Simulation summary

At the rev-vdW-DF2 level, N_S point defect in suspended monolayer 1T-SnS2 (remark: such values missed their lab check) shows a transition level above valence band (+2/0) of -0.08 eV, a transition level below conduction band (+2/0) of 1.57 eV and a transition level relative to the vacuum level (+2/0) of -7.03 eV.
At the HSE06 on r²SCAN geometries level, an In atom (bonded to 6 O; 2.21 Å from the defect) at an O vacancy (charge +2; the missing O was bonded to 1 In, 2 Ga and 1 Zn; nearest metals In at 2.2 Å, Ga at 2.3 Å, Ga at 2.3 Å, Zn at 2.4 Å and Ga at 3.2 Å) in amorphous In-Ga-Zn-O (In:Ga:Zn = 1:2:1) (remark: such values missed their lab check, which had only other elements; a learned potential made the glass; includes a lasting rearrangement of the glass) shows a quadrupole coupling C_Q of ¹¹⁵In of 172 MHz.
At the r²SCAN ΔSCF on r²SCAN+rVV10 geometries level, a Hf atom (in C16H41HfN4; bonded to 4 N, and to O of the surface) of reacted Hf(NEt2)4 (turned into C16H41HfN4 (with H from the slab, on O)) on hydroxylated monoclinic HfO2(-111), with 2.3 terminal OH and 2.3 bridging OH per nm² (coverage 0.57 per nm²) (remark: its lab check passed, but had no case like this; its calibration, in a metal, may not carry over; other products may be lower; less sure for a transition metal in a compound) shows a core-level Hf 4f7/2 binding energy (from the vacuum level of the adsorbate-free surface, calibrated to one measured line) of 20.10 eV.
According to r²SCAN ΔSCF on r²SCAN+rVV10 geometries, an I atom (in H2ISi; bonded to Si) of reacted SiH2I2 (split into H2ISi (on O) and I (on La)) on (0001)-oriented hexagonal La2O3 with a hydroxylated surface carrying 10.0 OH sites per nm² (coverage = 0.83/nm2) (remark: not checked against measurements; one of several forms of this termination; the surface is metastable, as it has a lower form; other products may be lower; a little less sure, as it converged slowly) has a core-level I 3d5/2 binding-energy shift (relative to I bonded to Si in gaseous SiH2I2) of -2.77 eV and a final-state (screening) part of the I 3d5/2 shift (relative to I bonded to Si in gaseous SiH2I2) of -0.99 eV.
According to G0W0@ωB97X-D3(BJ)//ωB97X-D3(BJ), gaseous CoCp(PF3) (name: (cyclopentadienyl)(trifluorophosphine)cobalt) (remark: not checked against measurements) has a binding energy of occupied level 13 (counted from the highest, with levels of like energy grouped) of 12.6 eV, a binding energy of occupied level 14 (counted from the highest, with levels of like energy grouped) of 12.9 eV, a binding energy of occupied level 15 (counted from the highest, with levels of like energy grouped) of 13.1 eV, a binding energy of occupied level 16 (counted from the highest, with levels of like energy grouped) of 13.1 eV, a binding energy of occupied level 17 (counted from the highest, with levels of like energy grouped) of 13.8 eV and a binding energy of occupied level 18 (counted from the highest, with levels of like energy grouped) of 13.8 eV.
According to r²SCAN on r²SCAN+rVV10 geometries, a Se atom (bonded to 3 Co of the surface) of reacted H2Se (split into Se (on Co) and 2 × H (on Co)) on adsorbate-free Co(0001) (coverage = 1.19/nm2) (remark: other products may be lower) has a Bader charge of Se (ground state) of -0.46 e, a Bader charge of Se (with the core hole, counting its charge) of -0.42 e, a local spin moment of Se (ground state) of 0.11 μB, a local spin moment of Se (with the core hole) of 0.07 μB and an adsorbate's gain of Bader electrons with the core hole (which overstates the charge transfer) of 0.95.
According to rev-vdW-DF2//r²SCAN+rVV10, the reaction O-Si(SiCl3)Cl2* + Me2NNH2 → O-Si(SiCl3)Cl(NHNMe2)* + HCl (co-reactant's ligand exchange; following O-H* + Si2Cl6 → O-Si(SiCl3)Cl2* + HCl; the grafted Si is bonded to one O of the surface; SiCl3 = trichlorosilyl) on α-cristobalite SiO2(101) with a single-silanol surface concentration of 4.9 × 10¹⁴ cm⁻² (lateral cell size 1.63 nm²) (remark: r2SCAN+rVV10 missed its lab check on barriers; a higher saddle may lie on the way; no saddle was found) has an activation barrier (from the adsorbed state) of 0.88 eV.
At the rev-vdW-DF2 level, the reaction TiCpCl3* + Si* → TiCpCl2* + SiCl* on Si-terminated C54-TiSi2(111) precovered with 8.8 Si per nm² (lateral cell area: 1.82 nm²) (remark: this method missed its lab check on clean surfaces' barriers; the saddle has no imaginary mode on a rigid slab; the surface itself rearranges; the search may have missed a lower arrangement of the layer) shows an activation barrier from the separately adsorbed reactants of 1.03 eV.